Simulation summary

the gas-phase dissociative ionization e⁻ + CoCp(CO)(SMe2) → CoCp(CO)⁺ + Me2S + 2 e⁻ was studied in PBE0-D3(BJ)//ωB97X-D3(BJ) (remark: not checked against measurements; the double hybrid and the other functionals disagree; a ground state's spin is unsure), where its thermochemical threshold energy at 0 K equals 7.92 eV.
Within r2SCAN, a defect pair of a Ga vacancy and a substitutional Si impurity at the Ga site in α-gallium nitride (charge 0, C1 symmetry, local vibrational mode: the 3rd highest of 7, mainly a stretch of N-Si) (remark: the ground state's spin is unsure; may lie within the host's longitudinal optical band) is found to have a harmonic wavenumber of 757 cm-1 and a harmonic wavenumber (³⁰Si in place of ²⁸Si at the defect's Si) of 753 cm-1.
A defect pair of an O vacancy and a substitutional Si impurity at the Hf site in monoclinic hafnia (on the O site with 3 Hf neighbours at a mean 2.08 Å, net spin 1 μB at charge +1 and 0 μB at charge 0, in a metastable form at charge +1) was studied in HSE06 (remark: one charge is never the lowest (negative U); the host also self-traps holes; such barriers missed their lab check, and real ones can be far lower), where its classical capture barrier from the configuration-coordinate curves (hole capture at charge 0) equals 0.80 eV and its Marcus capture barrier (hole capture at charge 0) equals 0.58 eV.
Zn on Ga's site next to interstitial Ga in β-Ga2O3 in C2/m (charge +2, on the Ga site with 4 O at 1.84 to 1.87 Å) was studied in r2SCAN (remark: such values missed their lab check, which had only other elements), where its initial-state Ga 2p binding-energy shift from the perfect crystal (one atom 1.3 Å from the defect's centre) equals 1.27 eV, its initial-state Ga 2p binding-energy shift from the perfect crystal (one atom 3.0 Å from the defect's centre) equals 0.55 eV, its initial-state Ga 2p binding-energy shift from the perfect crystal (one atom 3.6 Å from the defect's centre) equals 1.10 eV, its initial-state Ga 2p binding-energy shift from the perfect crystal (mean over 2 atoms 3.7 Å from the defect's centre, the lower in value of 2 sorts there) equals 0.70 eV and its initial-state Ga 2p binding-energy shift from the perfect crystal (one atom 3.7 Å from the defect's centre, the higher in value of 2 sorts there) equals 1.13 eV.
Pt at the Σ19 (116) symmetric tilt grain boundary about [1-10] in bcc Mo (one solute atom per 0.61 nm²) was studied in r2SCAN (remark: not checked against measurements), where its free-surface segregation energy from a substitutional site in bulk Mo (negative if bound) (solute at its most stable site on either fracture surface) equals -2.05 eV.
Within ωB97M-V/SMD//B3LYP-D4, the fifth transition state in the aqueous oxidation of the In-P bond of In(OH)2(H2O)-PH2 (a cluster model of InP) by H2O2 (2 further explicit waters, etchant at 1 mol/L, multistep oxidation; at this point: 2 H transfers) is found to have a In-P Wiberg bond order (bond to the leaving group) of 0.67, an intrinsic atomic orbital charge on the central In of 1.37 e and an intrinsic atomic orbital charge on the leaving P of 0.86 e.
Within rev-vdW-DF2 on r²SCAN+rVV10 geometries, the reaction Ge-Ge + HCl → Ge-Cl + H-Ge of one molecule with one Ge-Ge bond in non-crystalline GeSe (at one 2.6 Å bond picked for a low transition state, with the attacked Ge bonded to 3 Se and 1 Ge, and the leaving Ge to 2 Se and 1 Ge at angles of 92° and 93° to the bond) (remark: the same calculation in r2SCAN+rVV10 missed its lab check on reaction energies; a learned potential made the glass; the attacked bond doesn't fully break) is found to have a reaction energy (from the free gas and the empty glass, negative if favourable) of 0.45 eV.
An In atom (neighbours O at 2.13, 2.14, 2.14, 2.15, 2.21 and 2.45 Å; nearest metal Zn at 3.02 Å; 3.59 Å from the defect) at an O vacancy (charge +1; the missing O was bonded to 3 Ga; nearest metals Ga at 1.8 Å, Ga at 1.9 Å, Ga at 2.2 Å, Zn at 2.8 Å and Ga at 3.5 Å) in amorphous phase of In-Ga-Zn-O with 1:2:1 cation stoichiometry was studied in LAK on r²SCAN geometries (remark: a learned potential made the glass; this form is never the stable one in HSE06), where its net s spin on the atom (in its PAW sphere) equals 0.002 electrons, its net p spin on the atom (in its PAW sphere) equals 0.002 electrons and its net d spin on the atom (in its PAW sphere) equals 0.001 electrons.